Formula  System  Theory  Remark  Electron affinity (EA) [eV]  observed
InSbSe3  2D form  r2SCAN  doubtful  5.08  -
příbramite (copper antimony diselenide)  (010) slab, 4.0 Å film  PBE  -  4.45  CuSbSe2 (Pnma): electron affinity 3.84 eV (hydrazine solution-processed film, from valence band edge plus gap)